sodium gold hydride (NaAuH3) (No. 12) / HSE06 / computed direct gap Eg^dir 0.65 eV
Ge7Sb2Se10 (No. 8) / rev-vdW-DF2 / formation energy per atom -0.25 eV atom⁻¹
potassium beryllium arsenide (K4BeAs2) (No. 166) / r²SCAN+rVV10 with independent particles and r²SCAN+rVV10's gap, at long wavelengths / long-wavelength birefringence in the independent-particle approximation 0.362 / n(0) (IPA) 2.24
Zr2B2C (No. 166) / GGA-PBEsol / phonon-limited electrical resistivity at 300 K in the lowest-resistivity direction 6.67 μΩ cm / resistivity anisotropy ρ_max/ρ_min 1.07 / resistivity due to phonon scattering at 77 K, calculated with Ziman's formula 0.31 μΩ cm / phonon-limited (1/ρ)(dρ/dT) at T = 300 K 0.53 % per K / Drude transport lifetime τtr at T = 300 K 44.3 fs / plasma frequency (PBEsol) 3.98 eV